Calculated properties

monoclinic ZrO2, Ni(Zr), charge -2, spin 1, about C1 symmetry, nucleus: Ni with 5 O at 1.98 to 2.27 Å, part of the defect and with the most spin | DD-PBE0 on HSE06 geometries (remark: not checked against measurements; the sign means little, as η is near 1) | CQ(⁶¹Ni) 8.52 MHz